Task: estimate the r2SCAN meta-GGA result for CsLiAc2O4 in Cmcm.
Answer: nearest-neighbour bond length d(Li–O) 1.98 Å, nearest-neighbour bond length d(Ac–O) 2.41 Å and nearest-neighbour bond length d(Cs–O) 3.32 Å

Q: What does r2SCAN+rVV10 give for C2H6N6O2 in Cc?
A: The nearest-neighbour bond length d(H–N) is 1.02 Å, the nearest-neighbour bond length d(C–H) is 1.08 Å, the nearest-neighbour bond length d(O–N) is 1.26 Å, the dNN(N–N) is 1.30 Å and the nearest-neighbour bond length d(C–N) is 1.32 Å.

Task: estimate the r2SCAN meta-GGA result for Ni4CuZn3 in R-3m, No. 166.
Answer: nearest-neighbour bond length d(Ni–Zn) 2.43 Å and nearest-neighbour bond length d(Ni–Cu) 2.46 Å

Q: What does r2SCAN meta-GGA give for SrAg2In in Pnma, No. 62?
A: The nearest-neighbour bond length d(Ag–In) is 2.78 Å and the nearest-neighbour bond length d(Sr–Ag) is 3.33 Å.

Q: What does r2SCAN meta-GGA give for Ca2AuZn2As3 in P63/mmc, No. 194?
A: The nearest-neighbour bond length d(Au–As) is 2.48 Å, the nearest-neighbour bond length d(Zn–As) is 2.57 Å and the nearest-neighbour bond length d(Ca–As) is 3.05 Å.

Task: estimate the r2SCAN meta-GGA result for NaLuAs2O7 in C2, No. 5.
Answer: nearest-neighbour bond length d(As–O) 1.66 Å, nearest-neighbour bond length d(Lu–O) 2.17 Å and nearest-neighbour bond length d(Na–O) 2.32 Å

Q: What does r2SCAN meta-GGA give for LaNiRhGe2 in I-4m2, No. 119?
A: The nearest-neighbour bond length d(Ni–Ge) is 2.44 Å, the nearest-neighbour bond length d(Rh–Ge) is 2.44 Å and the nearest-neighbour bond length d(La–Ge) is 3.25 Å.

Task: estimate the r2SCAN meta-GGA result for Pr3NdZr4O14 in R-3m, No. 166.
Answer: nearest-neighbour bond length d(Zr–O) 2.10 Å, nearest-neighbour bond length d(Nd–O) 2.31 Å and nearest-neighbour bond length d(Pr–O) 2.33 Å

Q: What does r2SCAN+rVV10 give for AgBSe2 in P-1?
A: The nearest-neighbour bond length d(B–Se) is 1.89 Å and the nearest-neighbour bond length d(Ag–Se) is 2.65 Å.

Q: What does r2SCAN meta-GGA give for LaFe2Al3 in P6/mmm?
A: The nearest-neighbour bond length d(Fe–Al) is 2.58 Å and the nearest-neighbour bond length d(La–Fe) is 3.19 Å.

Task: estimate the r2SCAN meta-GGA result for La6Sb4O12Te3 in Fd-3m.
Answer: nearest-neighbour bond length d(Sb–O) 2.02 Å, nearest-neighbour bond length d(La–O) 2.41 Å, nearest-neighbour bond length d(La–Te) 3.19 Å and nearest-neighbour bond length d(Sb–Te) 3.49 Å

Q: What does r2SCAN meta-GGA give for IrCu4Zn in Cmmm, No. 65?
A: The dNN(Cu–Cu) is 2.51 Å and the nearest-neighbour bond length d(Ir–Zn) is 2.60 Å.

Q: What does r2SCAN meta-GGA give for Sr2Pd4AsP3 in P-4m2, No. 115?
A: The nearest-neighbour bond length d(Pd–P) is 2.42 Å, the nearest-neighbour bond length d(Pd–As) is 2.50 Å and the nearest-neighbour bond length d(Sr–As) is 3.27 Å.

Q: What does r2SCAN meta-GGA give for Sc5Mg2RhPt2 in P4/mbm, No. 127?
A: The nearest-neighbour bond length d(Sc–Pt) is 2.67 Å, the nearest-neighbour bond length d(Sc–Rh) is 2.80 Å and the nearest-neighbour bond length d(Mg–Pt) is 2.98 Å.

Task: estimate the r2SCAN meta-GGA result for Rh2CuGa in Fm-3m.
Answer: nearest-neighbour bond length d(Rh–Cu) 2.57 Å and nearest-neighbour bond length d(Rh–Ga) 2.57 Å

Task: estimate the r2SCAN meta-GGA result for MnZr2N3 in Immm, No. 71.
Answer: nearest-neighbour bond length d(Mn–N) 1.79 Å and nearest-neighbour bond length d(Zr–N) 2.17 Å

Task: estimate the r2SCAN meta-GGA result for K2YbBe2F8 in R-3m, No. 166.
Answer: nearest-neighbour bond length d(Be–F) 1.52 Å, nearest-neighbour bond length d(Yb–F) 2.43 Å and nearest-neighbour bond length d(K–F) 2.49 Å

Q: What does r2SCAN meta-GGA give for Mo2MnGaN in P4/mmm, No. 123?
A: The nearest-neighbour bond length d(Mn–N) is 1.91 Å, the nearest-neighbour bond length d(Mo–N) is 2.07 Å and the nearest-neighbour bond length d(Mo–Ga) is 2.81 Å.

Task: estimate the r2SCAN meta-GGA result for Sr4YIn5 in P4/mmm, No. 123.
Answer: nearest-neighbour bond length d(Y–In) 3.27 Å and nearest-neighbour bond length d(Sr–In) 3.49 Å

Task: estimate the r2SCAN meta-GGA result for Mg3(OH)2F4 in Pnnm.
Answer: nearest-neighbour bond length d(O–H) 0.96 Å, nearest-neighbour bond length d(Mg–F) 1.99 Å and nearest-neighbour bond length d(Mg–O) 2.00 Å

Q: What does r2SCAN+rVV10 give for Tl4CePu3S8 in R-3m, No. 166?
A: The nearest-neighbour bond length d(Pu–S) is 2.80 Å, the nearest-neighbour bond length d(Ce–S) is 2.84 Å and the nearest-neighbour bond length d(Tl–S) is 3.21 Å.

Q: What does r2SCAN meta-GGA give for VMn3Rh4 in Pmmm, No. 47?
A: The nearest-neighbour bond length d(V–Rh) is 2.53 Å and the nearest-neighbour bond length d(Mn–Rh) is 2.60 Å.

Q: What does r2SCAN+U+rVV10 give for NaAg2MnBr6 in R3?
A: The nearest-neighbour bond length d(Mn–Br) is 2.69 Å, the nearest-neighbour bond length d(Ag–Br) is 2.74 Å and the nearest-neighbour bond length d(Na–Br) is 2.87 Å.

Q: What does r2SCAN meta-GGA give for Ba2Cu3As4 in Ibam?
A: The nearest-neighbour bond length d(Cu–As) is 2.42 Å and the nearest-neighbour bond length d(Ba–As) is 3.32 Å.

Q: What does r2SCAN+rVV10 give for RbSiH in P21/m, No. 11?
A: The nearest-neighbour bond length d(Si–H) is 1.54 Å and the nearest-neighbour bond length d(Rb–H) is 2.71 Å.

Task: estimate the r2SCAN meta-GGA result for SrPtZnAl2 in I4mm.
Answer: nearest-neighbour bond length d(Pt–Al) 2.51 Å, nearest-neighbour bond length d(Pt–Zn) 2.62 Å and nearest-neighbour bond length d(Sr–Zn) 3.25 Å

Task: estimate the r2SCAN+U result for ZrVSi2O7 in C2, No. 5.
Answer: nearest-neighbour bond length d(Si–O) 1.60 Å, nearest-neighbour bond length d(Zr–O) 2.09 Å and nearest-neighbour bond length d(V–O) 2.13 Å

Q: What does r2SCAN meta-GGA give for Sc6Ni18Ge11 in Immm, No. 71?
A: The nearest-neighbour bond length d(Ni–Ge) is 2.24 Å, the nearest-neighbour bond length d(Sc–Ge) is 2.69 Å and the nearest-neighbour bond length d(Sc–Ni) is 2.69 Å.

Task: estimate the r2SCAN meta-GGA result for Ti3Ru4Ga in R-3m, No. 166.
Answer: nearest-neighbour bond length d(Ti–Ru) 2.58 Å and nearest-neighbour bond length d(Ru–Ga) 2.64 Å

Task: estimate the r2SCAN+rVV10 result for Rb3Dy2ErS6 in C2/m, No. 12.
Answer: nearest-neighbour bond length d(Er–S) 2.73 Å, nearest-neighbour bond length d(Dy–S) 2.76 Å and nearest-neighbour bond length d(Rb–S) 3.29 Å

Q: What does r2SCAN+rVV10 give for CePdCl6 in P-1, No. 2?
A: The nearest-neighbour bond length d(Pd–Cl) is 2.32 Å and the nearest-neighbour bond length d(Ce–Cl) is 2.52 Å.

Q: What does r2SCAN meta-GGA give for La3Cu3As4 in I-43d, No. 220?
A: The nearest-neighbour bond length d(Cu–As) is 2.61 Å and the nearest-neighbour bond length d(La–Cu) is 2.89 Å.